[a calculation of effective masses (r2SCAN on HSE06's structure, without spin-orbit coupling)] antifluorite Li2O: mean hole effective mass mh* = 2.17 m0, DOS effective mass of electrons mde = 1.12 m0, smallest principal value of the conduction-band effective mass tensor = 0.52 m0, maximum directional electron effective mass = 0.52 m0, interband spacing to the next-higher band at the electron band edge = 5.00 eV, hole density-of-states effective mass = 7.13 m0
[r2SCAN, averaged at 300 K] orthorhombic CaLu2H4O2 (space group Imm2, #44): mean hole effective mass mh* = 0.75 m0